DFT results

compound & space group & theory & remark & ΔHf [eV atom⁻¹] & observed \\
\hline
GeTe & P63/mmc & r2SCAN meta-GGA & doubtful: it includes the strain energy of another functional's geometry & 0.1 & GeTe (R3m): formation enthalpy = -33.4 kJ/mol (298 K) \\
Na2Mn2PAs & P4mm & GGA-PBE & - & -0.5 & - \\
Cd3Ga2SnO8 & Cm & DFT-LDA & doubtful: it includes the strain energy of another functional's geometry & -1.7 & - \\
Hg2PI & R3m & PBE+D3 & doubtful: it includes the strain energy of another functional's geometry & -0.1 & - \\